{"formula": "Zr3MnK2S8", "sg": "R3m, #160", "xc": "r2SCAN+rVV10 shifted to the HSE06 gap", "static index of refraction (electronic only)": 2.39, "high-frequency dielectric constant": 5.73, "refractive index at 589 nm": 2.69, "birefringence Δn at long wavelengths": 0.339, "refractive-index anisotropy at 589 nm": 0.576, "direct absorption onset at α = 1 μm⁻¹ [eV]": 1.87}
{"formula": "CaGeTe2", "sg": "R-3m", "xc": "r2SCAN+rVV10", "me* (DOS) [m_0]": 1.1, "NC (300 K) [cm⁻³]": 2.7e+19, "energy of the next conduction band above the lowest one [eV]": 0.00, "mh [m_0]": 0.82, "valence-band density-of-states effective mass [m_0]": 1.0, "effective DOS Nv (T = 300 K) [cm⁻³]": 2.5e+19}
{"formula": "Hf2YN3", "sg": "Immm, #71", "xc": "DFT-r2SCAN", "stiffness matrix element C44 [GPa]": 145, "stiffness matrix element C55 [GPa]": 204, "stiffness matrix element C66 [GPa]": 150}
{"formula": "AlMnFe2", "sg": "I4mm, #107", "xc": "DFT-r2SCAN", "main component Vzz of the EFG tensor at Al [×10²¹ V/m²]": -0.57, "EFG asymmetry (Al)": 0.00, "magnitude of the Al quadrupole coupling constant [MHz]": 2.02, "frequency of the uppermost Al NQR line [MHz]": 0.605}